Simulation summary

| Formula | Symmetry | Theory | E_f [eV/atom] | experiment |
|---|---|---|---|---|
| Cr3ReN | P4/mmm, tetragonal | r²SCAN | -0.3 | - |
| (PCl3)(POCl3) | P-1, triclinic | r²SCAN+rVV10 | -1.1 | - |
| CaEuS2 | R-3m, rhombohedral | r²SCAN+rVV10 | -2.5 | - |
| LiAgB2O4 | I-4, tetragonal | r²SCAN+rVV10 | -2.0 | - |
| Sr3Co2O5 | C2/m, monoclinic | r²SCAN+U | -2.3 | - |
| La4BiO4I | Cmmm | r²SCAN+rVV10 | -3.1 | - |
| LiAlS2 | I-42d, tetragonal | PBE | -1.3 | - |
| Li2GaCrO4 | P2/c, monoclinic | r²SCAN+U | -2.3 | - |
| B1 CeS | - | PBE | -2.1 | formation enthalpy = -459.4 kJ/mol, or -2.381 eV/atom (298 K) |
| Re3Ir | P63/mmc | PBE | -0.2 | - |
| NaIr2As2 | I4/mmm, tetragonal | r²SCAN | -0.4 | - |
| LuBeGa | P63/mmc | r²SCAN | -0.5 | - |
| HClO | Cc | r²SCAN+D4 | -0.4 | - |
| MnFe2ReO6 | R3, rhombohedral | r²SCAN+U | -1.7 | - |
| Na4MnCl5 | Cmcm, orthorhombic | r²SCAN+U+rVV10 | -1.8 | - |
| TiNbAs | Pnma, orthorhombic | r²SCAN | -0.8 | - |
| Fe2O3 | C2/c | HSE06+D3 | -1.8 | Fe2O3 (hematite, R-3c): formation enthalpy = -196.5 kcal/mol (298 K) |
| Na3GdO3 | P-31m, trigonal | r²SCAN | -2.1 | - |
| UV2O6 | P-31m | r²SCAN+rVV10 | -3.0 | - |
| TlHg2AsBr2 | I-42d, tetragonal | r²SCAN+rVV10 | -0.4 | - |
| Sr2PdCu3 | P6/mmm, hexagonal | r²SCAN | -0.2 | - |
| YPdZn | P-62m, hexagonal | r²SCAN | -0.8 | - |
| LiThON | R-3m, rhombohedral | r²SCAN | -2.3 | - |
| SrNb4O6 | P4/mmm, tetragonal | r²SCAN | -2.6 | - |